| Crystal | Space group | System | Functional | Remark | E_surf [J/m²] |
|---|---|---|---|---|---|
| Cu6ZnGe | P-6m2 | (10-10) surface | r²SCAN | - | 1.18 |
| Cd4Te3Se (001) | #121 | - | r²SCAN+rVV10 | - | 0.47 |
| TlGa31O48 | P1 | (110) surface | r²SCAN | - | 1.36 |
| magnesium beryllium tin phosphide (MgBe15Sn16P32) | #81 | (111) slab | r²SCAN | may be polar | 0.98 |